{"compound": "GaAlS₃", "space_group": "Cc, No. 9", "system": "+1.5% isotropic strain within the (001) plane", "method": "DFT (r2SCAN)", "electron effective mass m* [mₑ]": 0.39}